With PW91, we obtain for fcc Pt a density of states within about 0.2 eV of the Fermi energy of 1.894 states/eV per atom and a Fermi-surface average of vF of 4.091 10⁵ m/s. With DFT-LDA, we obtain for Sc2Nb2CN3 in R-3m (-1% biaxial strain in the (0001) plane) a density of states within about 0.2 eV of the Fermi energy of 0.334 states/eV per atom. With GGA-PBE, we obtain for FeCo2PtB4 in Pm (remark: doubtful) a density of states within about 0.2 eV of the Fermi energy of 0.237 states/eV per atom. Calculations on antiperovskite Fe₃RhN ((001)-plane biaxial strain: -0.5%) with LDA (VWN) yield a density of states within about 0.2 eV of the Fermi energy of 1.138 states/eV per atom, a near-EF spin polarization of -18.04 % and a max. atomic spin moment ms of 2.380 μB. Calculations on GeCSi₆ in Pm ((001) biaxial strain, ε∥ = -4.5%, ε⊥ = 0) with r2SCAN meta-GGA yield a density of states within about 0.2 eV of the Fermi energy of 0.130 states/eV per atom. Calculations on TaMoSSe₃ in P3m1 ((0001)-plane biaxial strain: +1%) with GGA-PBE yield a density of states within about 0.2 eV of the Fermi energy of 0.445 states/eV per atom. With GGA-PBE, we obtain for a sheet of ZrReSe4 (on the lattice of MoReSe4) a density of states within about 0.2 eV of the Fermi energy of 0.654 states/eV per atom. With GGA-PBEsol, we obtain for Hf2ZrTiSi4 in Pm (-1.5% biaxial strain in the (100) plane) a density of states within about 0.2 eV of the Fermi energy of 0.276 states/eV per atom, a ΔE vs. the undeformed cell of 8.131 meV/atom and a ⟨σ∥⟩ (tension positive) of -5.325 GPa. With GGA-PBEsol, we obtain for RhPt in R-3m ((10-10)-plane biaxial strain: -4.5%) a density of states within about 0.2 eV of the Fermi energy of 1.454 states/eV per atom, a Fermi-surface average of vF of 4.587 10⁵ m/s, a ΔE vs. the undeformed cell of 90.25 meV/atom and a ⟨σ∥⟩ (tension positive) of -23.19 GPa. Calculations on simple cubic Bi in Pm-3m (at 2 GPa) with GGA-PBE yield a density of states within about 0.2 eV of the Fermi energy of 0.555 states/eV per atom and a Fermi-surface average of vF of 16.91 10⁵ m/s. With revPBE, we obtain for Pt₃PdGe₂Si₂ in Pm ((010)-plane biaxial strain: +0.75%) a density of states within about 0.2 eV of the Fermi energy of 0.268 states/eV per atom. With DFT-LDA, we obtain for TiNiSi₂ in P4/mmm ((001) biaxial strain, ε∥ = +3%, ε⊥ = 0) a density of states within about 0.2 eV of the Fermi energy of 0.487 states/eV per atom, a ΔE vs. the undeformed cell of 26.13 meV/atom and a ⟨σ∥⟩ (tension positive) of 10.64 GPa. Calculations on an ultrathin sheet of TaVNb₂S₈ (isotropic in-plane strain of -1.2%) with WC yield a density of states within about 0.2 eV of the Fermi energy of 0.579 states/eV per atom and a max. atomic spin moment ms of 0.836 μB. With GGA-PBE, we obtain for Hf₄N₃ in I4/mmm a density of states within about 0.2 eV of the Fermi energy of 0.418 states/eV per atom. With GGA-PBE, we obtain for Co3PdTe4 in P2/m (-3.6% biaxial strain in the (100) plane) (remark: doubtful) a density of states within about 0.2 eV of the Fermi energy of 0.916 states/eV per atom, a ΔE vs. the undeformed cell of 27.88 meV/atom and a ⟨σ∥⟩ (tension positive) of -6.329 GPa. With GGA-PBE, we obtain for TiCoGe in P-62m ((11-20)-plane biaxial strain: +2.4%) a density of states within about 0.2 eV of the Fermi energy of 0.804 states/eV per atom, a near-EF spin polarization of 7.51 %, a max. atomic spin moment ms of 0.188 μB and a ΔE vs. the undeformed cell of 13.58 meV/atom.